DFT results

According to hybrid DFT (HSE06), the (100) surface of MgZn2Te3 in I-4m2 (4.4 Å film) has a surface formation energy of 0.24 J m⁻².
According to r2SCAN+D4+SOC, a (10-10)-oriented Bi₂AuSb surface in R-3m, no. 166 (6.2 Å thick) has a N(E) within ~0.2 eV of EF of 0.368 states/eV per atom.